{"formula": "Mn2CrB3O9", "sg": "C2/c, No. 15", "case": "(100) surface, slab: large", "xc": "the study of adsorption in HSE06 (starting from r2SCAN's structures)", "OH adsorption energy (HSE06) [eV]": 1.58}
{"formula": "HfMgO3", "sg": "R-3, No. 148", "case": "(0001) surface, slab: large", "xc": "the study of adsorption in HSE06 (starting from r2SCAN's structures)", "OH adsorption energy (HSE06) [eV]": 2.18}
{"formula": "spinel Ga2MgO4", "case": "(100) surface, slab: large", "xc": "the study of adsorption in HSE06 (starting from r2SCAN's structures)", "OH adsorption energy (HSE06) [eV]": 2.19}
{"formula": "anatase TiO2", "sg": "I41/amd, No. 141", "case": "(101) surface, slab: large", "xc": "the study of adsorption in HSE06 (starting from r2SCAN's structures)", "OH adsorption energy (HSE06) [eV]": 2.64}
{"formula": "Cu3Ti", "sg": "P63/mmc, No. 194", "case": "(0001) surface", "xc": "the study of adsorption in HSE06 (starting from r2SCAN's structures)", "OH adsorption energy (HSE06) [eV]": -0.22}
{"formula": "Mg2SnIrSbO8", "sg": "C2", "case": "(100) surface, slab: large", "xc": "the study of adsorption in HSE06 (starting from r2SCAN's structures)", "remark": "at this coverage", "OH adsorption energy (HSE06) [eV]": 1.24}
{"formula": "AlNdCaO4", "sg": "Cmcm, No. 63", "case": "(010) surface", "xc": "the study of adsorption in HSE06 (starting from r2SCAN's structures)", "OH adsorption energy (HSE06) [eV]": 1.52}
{"formula": "HfHgO3", "sg": "P21/m, No. 11", "case": "(100) surface", "xc": "the study of adsorption in HSE06 (starting from r2SCAN's structures)", "OH adsorption energy (HSE06) [eV]": 2.34}
{"formula": "IrSnZnMgSbO8", "sg": "P212121, No. 19", "case": "(110) surface", "xc": "the study of adsorption in HSE06 (starting from r2SCAN's structures)", "OH adsorption energy (HSE06) [eV]": -0.48}
{"formula": "Gd2GeO5", "sg": "P21/c, No. 14", "case": "(100) surface", "xc": "the study of adsorption in HSE06 (starting from r2SCAN's structures)", "OH adsorption energy (HSE06) [eV]": 2.25}
{"formula": "Nd2GeO5", "sg": "P21/c, No. 14", "case": "(100) surface", "xc": "the study of adsorption in HSE06 (starting from r2SCAN's structures)", "OH adsorption energy (HSE06) [eV]": 1.98}
{"formula": "In3Y2LaO9", "sg": "P63, No. 173", "case": "(11-20) surface", "xc": "the study of adsorption in HSE06 (starting from r2SCAN's structures)", "OH adsorption energy (HSE06) [eV]": 1.50}
{"formula": "calcite-type AlBO3", "case": "(10-14) surface, slab: large", "xc": "the study of adsorption in HSE06 (starting from r2SCAN's structures)", "OH adsorption energy (HSE06) [eV]": 2.21}
{"formula": "orthorhombic Mo3Cr2O12", "case": "(100) surface, slab: large", "xc": "the study of adsorption in HSE06 (starting from r2SCAN's structures)", "OH adsorption energy (HSE06) [eV]": 1.34}
{"formula": "Cu2SrO4", "sg": "Cmmm, No. 65", "case": "(021) surface", "xc": "the study of adsorption in HSE06 (starting from r2SCAN's structures)", "OH adsorption energy (HSE06) [eV]": 1.99}